Calculations on a free-standing (101) film of 8 cation layers cut from tetragonal (P42/nmc) ZrO2 (indexed on a 3.6 × 3.6 × 5.2 Å cell, bare) with r²SCAN+rVV10 (remark: not checked against measurements) yield a surface stress component parallel to the 7.19 Å lattice vector (positive = tensile) of 5.41 N/m, a surface stress τ transverse to the 7.19 Å unit-cell edge (τ > 0 tensile) of 4.49 N/m and a shear surface stress abs(f$_{12}$) (axis 1 along the 7.19 Å lattice vector) of 0.04 N/m.